When anticotunnite Li₂O (pressure: 12 GPa) is calculated with DFT (r2SCAN), the electron effective mass is 0.99 electron masses.
When SiC (No. 156) is calculated with GW (G₀W₀@r2SCAN), the calculated smallest direct gap is 4.054 eV. Experiment gives SiC (3C, F-43m) a smallest direct gap of 6.0 eV (298 K).
When Ti₂CuAl (No. 47) (pressure: 8 GPa) is calculated with DFT (PBEsol), the volume is 14 Å³ per atom.
We ran HSEsol on PtZn₇Ni (No. 42) (keeping the PtZn₇Ag lattice) and found that its calculated band gap is 0.0 eV.